{"formula": "VTi5C6", "sg": "C2/m", "xc": "PBEsol+DMFT", "largest lasting magnetic moment of any d shell in the paramagnetic regime [μB]": 0.101, "largest equal-time local magnetic moment of any d shell [μB]": 1.699, "mass enhancement factor": 1.087}
{"formula": "MnFeIr2Co2In2", "sg": "P-4m2", "case": "P-4m2 order with 33% unlike pairs", "xc": "PBEsol+DMFT", "largest lasting magnetic moment of any d shell in the paramagnetic regime [μB]": 3.638, "largest equal-time local magnetic moment of any d shell [μB]": 3.793}
{"formula": "Mn2Fe3In3", "sg": "Pmmm", "xc": "PBEsol+DMFT", "largest lasting magnetic moment of any d shell in the paramagnetic regime [μB]": 3.396, "largest equal-time local magnetic moment of any d shell [μB]": 3.571}
{"formula": "Co7Cu", "sg": "Imm2", "xc": "PBEsol+DMFT", "largest lasting magnetic moment of any d shell in the paramagnetic regime [μB]": 0.822, "largest equal-time local magnetic moment of any d shell [μB]": 1.610, "mass enhancement factor": 2.093}
{"formula": "Mn4CoPtNi4", "sg": "P4/m", "xc": "PBEsol+DMFT", "remark": "not the ground state", "largest lasting magnetic moment of any d shell in the paramagnetic regime [μB]": 3.377, "largest equal-time local magnetic moment of any d shell [μB]": 3.576}
{"formula": "L12 CrPt3", "sg": "Pm-3m", "case": "-3% biaxial strain in the (110) plane", "xc": "PBEsol+DMFT", "largest lasting magnetic moment of any d shell in the paramagnetic regime [μB]": 3.187, "largest equal-time local magnetic moment of any d shell [μB]": 3.512}
{"formula": "TiTe3", "sg": "P4/mmm", "xc": "PBEsol+DMFT", "largest lasting magnetic moment of any d shell in the paramagnetic regime [μB]": 1.944, "largest equal-time local magnetic moment of any d shell [μB]": 2.218, "mass enhancement factor": 5.018}
{"formula": "HfNbCGe", "sg": "P-3m1", "case": "+1.2% biaxial strain in the (11-20) plane", "xc": "PBEsol+DMFT", "largest lasting magnetic moment of any d shell in the paramagnetic regime [μB]": 0.103, "largest equal-time local magnetic moment of any d shell [μB]": 1.692, "mass enhancement factor": 1.037}